First-principles data

crystal & space group & experiment & functional & result \\
\hline
monoclinic MgRb$_{2}$Te$_{4}$Th & P2/m, monoclinic & - & r2SCAN+rVV10 & electron mass parallel to the b-axis 0.43 mₑ; effective electron mass m*$_{e}$ (∥ [101]) 0.65 mₑ; effective mass of electrons at an angle of 8° to [10$\bar{1}$] 9.9 mₑ \\
monoclinic cesium iron(III) diphosphate & P2$_{1}$/c, monoclinic & - & r2SCAN+U & m$_{e}$*[001] 11 mₑ \\
AlPS4 & I222 & - & r2SCAN+rVV10 & m$_{e}$*[001] 0.68 mₑ; electron mass parallel to the b-axis 0.98 mₑ; conduction-band effective mass along a 2.7 mₑ \\
Te & R-3 & Te (P3121): electron mass = 0.167 m_e (single crystal, in the basal plane, 300 K, at photon energy 44.3 meV, nonparabolic band, cyclotron resonance), electron mass = 0.079 m_e (single crystal, along c, 300 K, at photon energy 44.3 meV, nonparabolic band, cyclotron resonance) & r2SCAN+rVV10 & ab-plane effective electron mass 0.16 mₑ; m$_{e}$*[001] 0.35 mₑ \\
monoclinic Be$_{2}$F$_{8}$MnSr & C2/m, monoclinic & - & r2SCAN+U & effective mass of electrons at an angle of 15° to [101] 0.59 mₑ; electron mass parallel to the b-axis 0.60 mₑ; effective mass of electrons at an angle of 18° to [10$\bar{1}$] 0.63 mₑ \\
triclinic NiO$_{12}$Te$_{4}$ & P1, triclinic & - & r2SCAN+U & effective mass of electrons at an angle of 3° to [011] 0.49 mₑ; effective mass of electrons at an angle of 22° to [01$\bar{1}$] 1.3 mₑ; effective mass of electrons at an angle of 9° to the crystallographic a axis 1.8 mₑ \\
monoclinic FeMn$_{4}$O$_{8}$ & C2/m, monoclinic & - & r2SCAN+U & electron mass parallel to the b-axis 0.40 mₑ; electron mass 2° off the c-axis 1.5 mₑ; m$_{e}$* at 2° from the (100) plane normal 22 mₑ \\
monoclinic K$_{2}$S$_{6}$SnY$_{2}$ & C2/m, monoclinic & - & r2SCAN+rVV10 & conduction-band effective mass along a 0.50 mₑ; electron mass parallel to the b-axis 0.50 mₑ; out-of-plane (⊥ ab) electron effective mass m* 8.7 mₑ \\
aragonite CaCO3 & Pnma & - & DFT-r2SCAN & conduction-band effective mass along a 0.98 mₑ; electron mass parallel to the b-axis 1.1 mₑ; m$_{e}$*[001] 1.2 mₑ \\
Ag2Cu2TiS4 & I-42m & - & DFT-r2SCAN & ab-plane effective electron mass 1.9 mₑ; m$_{e}$*[001] 2.0 mₑ \\
tetragonal rubidium tetrafluoroaurate(III) & I4/mcm, tetragonal & - & DFT-r2SCAN & ab-plane effective electron mass 8.8 mₑ; m$_{e}$*[001] 3.2 mₑ \\
rhombohedral AgTe$_{2}$Y & R$\bar{3}$m, rhombohedral & - & r2SCAN+rVV10 & ab-plane effective electron mass 1.0 mₑ; m$_{e}$*[001] 0.15 mₑ \\